Calculated properties

PBEsol gives Al4B2N4AsP [Cm] (remark: doubtful) a static dielectric constant ε_0 of 12.